According to optB86b-vdW, Pt2Pd3Ge2Si3 in P3m1 (remark: doubtful: it includes the strain energy of another functional's geometry) has an E_form of -0.19 eV per atom.

At the SevenNet-l3i5 (machine-learned potential) level, GdInO3 in C2/m shows an E_form of -2.43 eV per atom.